orthorhombic Ag2SrGeS4(001) surface (I222, orthorhombic), 11.4 Å film
functional: PET-MAD-S 1.6 (machine-learned potential)
surface energy per unit area: 0.37 J/m2

Ca2Ag (I4/mcm), neutral Ag vacancy, 24-atom cell, Ag-rich
functional: HSE06
remark: doubtful: it includes the strain energy of another functional's geometry
ΔEf: 0.81 eV

rhombohedral TaSe2H (R3m, rhombohedral), atomically thin sheet, 1 layer
functional: HSE06+D3
cleavage energy Ecl: 0.32 J/m2

Hf7TaC6N2 (Cm), neutral Hf vacancy (site 6 of 7), 48-atom cell
functional: PBEsol
density of states within about 0.4 eV of the Fermi energy: 0.223 states/eV per atom

monoclinic gadolinium disulfide (P2_1/c, monoclinic)
functional: HISS
magnetic moment per atom: 2.33 μB/atom

monoclinic potassium manganese trichloride(010) surface (P2_1/m, monoclinic), 7.8 Å film
functional: HISS
remark: not the ground state
calculated E_gap: 5.98 eV

tetragonal manganese(IV) oxide(110) surface (I4/m, tetragonal), 13.7 Å film
functional: HISS
remark: not the ground state
highest spin magnetic moment among all atomic sites: 2.804 μ_B

tetragonal Ir9ZrHf2 (P4/mmm, tetragonal), Pd-for-Ir substitution (PdIr) (site 3 of 4), 5.56% Pd
functional: HSE06
density of states within about 0.4 eV of the Fermi energy: 0.480 states/eV per atom

corundum-type In2O3 (R-3c), (0001) surface, 9.7 Å film
functional: LAK
remark: doubtful: it includes the strain energy of another functional's geometry
surface energy per unit area: 1.50 J/m2

La2Ir4AlSn3 (P-4m2), Cd substituting for Al, 1 in 4
functional: PBEsol
substitution energy: 1.16 eV

BiSb2Te4 (R-3m), sheet, 1 layer
functional: rVV10
remark: doubtful
density of states within about 0.2 eV of the Fermi energy: 0.517 states/eV per atom

monoclinic Al2Zn4Sc3(110) surface (C2/m, monoclinic), 7.7 Å film
functional: r²SCAN
average distance from each atom to its closest neighbor: 2.637 angstrom
slab thickness d between the centres of the outermost atoms: 6.378 angstrom
minimum atomic pair distance r_min: 2.480 angstrom

orthorhombic TiGdO3
functional: PBEsol+U+SOC
density of states within about 0.4 eV of the Fermi energy: 0.447 states/eV per atom
highest spin magnetic moment among all atomic sites: 6.811 μ_B
largest magnitude of the atomic orbital moment μL: 0.009 μ_B

Ta3Mo2Rh (P4/mmm)
functional: PBEsol
calculated E_gap: 0.00 eV

β-magnesium molybdate, Ge-for-O substitution (GeO) (site 2 of 5), 1 in 32
functional: PBEsol
remark: doubtful: two programs disagree under PBEsol
highest spin magnetic moment among all atomic sites: 0.412 μ_B

tetragonal Co3MoTi4 (P4/mmm, tetragonal), Zr-for-Ti substitution (ZrTi) (next to 4 Co, 4 Mo and 6 Ti), 1 in 16
functional: r2SCAN+rVV10
substitution energy: 0.62 eV

rhombohedral ordered Cd0.5Hg0.5O(11-20) surface (R-3m, rhombohedral), 5.2 Å film
functional: r²SCAN
calculated E_gap: 1.32 eV

tetragonal PdRhFe2 (P4/mmm, tetragonal), Au-for-Pd substitution (AuPd), 1 in 8
functional: r²SCAN
remark: doubtful: it includes the strain energy of another functional's geometry
substitution energy: 0.41 eV

Sc3AgIn2 (P-3m1), (10-10) surface, 12.8 Å film
functional: PBEsol
workfunction: 3.64 eV

Sr2Pt2Pd2P3 (I-4m2), (100) surface, 8.3 Å film
functional: r²SCAN
average distance from each atom to its closest neighbor: 2.516 angstrom
slab thickness d between the centres of the outermost atoms: 6.642 angstrom
minimum atomic pair distance r_min: 2.262 angstrom

tetragonal Sn2La2Sr(100) surface (P4/mbm, tetragonal), 13.5 Å film
functional: r²SCAN
calculated E_gap: 0.00 eV

monoclinic AlSc3O6 (C2/m, monoclinic), Y-for-Sc substitution (YSc) (5-fold site), 1 in 12
functional: r²SCAN
substitution energy: -0.48 eV

tetragonal Ni2MnW (I4/mmm, tetragonal)
functional: HSE06
calculated E_gap: 0.00 eV

orthorhombic BiAg5Sc6 (Immm, orthorhombic), neutral Ag vacancy (VAg) (site 1 of 3), 24-atom cell, from the pure elements
functional: PET-OMAD-S (machine-learned potential)
ΔEf: 1.32 eV

FeCoNi (Pnma), (001) surface, 7.4 Å film
functional: r²SCAN
surface energy per unit area: 2.16 J/m2

tetragonal InCaSr2N (P4/mmm, tetragonal), Pb-for-Sr substitution (PbSr), 1 in 16
functional: vdW-DF2
remark: doubtful: it includes the strain energy of another functional's geometry
substitution energy: 1.08 eV

orthorhombic CoTiP(001) surface (Pnma, orthorhombic), 13.5 Å film
functional: r²SCAN
workfunction: 3.68 eV

orthorhombic Cu5Ag(010) surface (Cmmm, orthorhombic), 5.5 Å film
functional: PBEsol
density of states within about 0.2 eV of the Fermi energy: 0.362 states/eV per atom

tetragonal copper zinc tin sulphide (I-4, tetragonal), Be-for-Zn substitution (BeZn), 1 in 4
functional: HSE06
calculated widest band gap in the vicinity of the Fermi level: 1.468 eV
calculated highest occupied to lowest unoccupied eigenvalue gap: 1.468 eV

rhombohedral ZrLa2CaO6(10-10) surface (R-3, rhombohedral), 5.2 Å film
functional: PBEsol
VBM depth below vacuum: 4.81 eV

monoclinic PdMnTe4(010) surface (C2/m, monoclinic), 8.0 Å film
functional: PBEsol
density of states within about 0.2 eV of the Fermi energy: 0.592 states/eV per atom
spin polarisation near the Fermi level: 8.86 %
highest spin magnetic moment among all atomic sites: 3.455 μ_B

monoclinic Bi4Sc2Ba3 (C2/m, monoclinic)
functional: r²SCAN
ΔHf: -1.02 eV atom⁻¹